DFT results

Compound; Space group; Case; Method; Theoretical largest eigenvalue gap in the neighborhood of the Fermi level [eV]; Theoretical HOMO-LUMO energy gap ΔEHL [eV]
ordered Hg₀.₅Zn₀.₅S₀.₇₅Se₀.₂₅; Pm, No. 6; neutral S vacancy (VS) (site 3 of 3), 32-atom simulation cell; HSE06 hybrid DFT; 1.988; 1.988